formula	space group	functional	magnetic moment [μB/atom]
Mn3Ni3O8	R-3m	DFT (r2SCAN)	1.2